Computed values

The etch step (*Si)SiF3 + HCl(g) → *SiH + SiClF3(g) (HCl breaking the last Si-Si back bond; once the site has reacted with 2 F2) on F-covered Si(111) with one adatom bound to each topmost Si (periodic slab with a lateral area of 1.15 nm²) was studied in r2SCAN+rVV10 (remark: an adsorbed atom starts beneath the surface; may include the relief of strain in an etched pit; other bonds change too; the product probably lies well above its usual form), where its change in the cell's outward dipole (after the step, with any gaseous product gone, from the surface before the step) equals 0.13 e Å. The etch step (*O)2ZrF2 + HCl(g) → (*O)ZrClF2···*OH (HCl adding across the Zr-O back bond; once the site has reacted with 1 HF; Zr in place of the reacting Si atom; the site also has a dative bond to *OH) on α-cristobalite SiO2(101) surface with 4.9 single silanols/nm² (periodic slab with a lateral area of 1.63 nm²) was studied in r2SCAN+rVV10, where its change in the cell's outward dipole (with the products adsorbed, from the surface before the step) equals -0.17 e Å.